| Compound | Case | Functional | Remark | Transition-state Mo–H bond length for the bond being broken [angstrom] | Forming H–H bond length in the transition state [angstrom] | Absolute value of the transition-state imaginary frequency, frozen slab [1/cm] | net Bader charge of the adsorbate at the transition state [e] | ΔZPE‡ (forward) [eV] |
|---|---|---|---|---|---|---|---|---|
| reaction MoH2Cp2* + H* → MoHCp2* + H2* on Mo(321) precovered with 10.8 H per nm² | periodic surface cell of 1.67 square nanometres | rev-vdW-DF2 | the barrier may be too high, as the path starts above the reactants' lowest state | 2.05 | 1.04 | 417 | -1.30 | -0.10 |